Calculations on Hf(NO3)4 adsorbed on a full inhibitor layer of aniline (bound by aniline → C6H6N* + ½ H2; 1.9 per nm²) on bare ruthenium(0001) (1.57 nm² periodic slab model) with r²SCAN+rVV10 yield a shortest oxygen–ruthenium distance, from the molecule to the surface of 2.10 Å, a shortest nitrogen–ruthenium distance, from the molecule to the surface of 2.15 Å, a z(Hf, precursor) − z(top heavy atom, undisturbed layer) of 1.6 Å and a q_Bader of the adsorbed molecule of -1.71 e.